a-InGaZnO4, O atom (neighbours Ga at 1.89 Å (which has 4 O), Ga at 2.08 Å (5 O), In at 2.27 Å (6 O), In at 2.31 Å (4 O); 2.75 Å from the defect) at an O vacancy holding one H (charge 0; as H on metal; the missing O was bonded to 1 In, 1 Ga and 1 Zn; nearest metals Ga at 1.8 Å, Zn at 2.1 Å, In at 2.5 Å, Zn at 2.7 Å and Zn at 3.2 Å) by HSE06 on r2SCAN geometries (remark: a learned potential made the glass; it may ionize in a larger cell; this form is never the stable one in HSE06) => Ns↑ − Ns↓ in the atom's PAW sphere 0.010 electrons, np↑ − np↓ within the atomic PAW sphere 0.047 electrons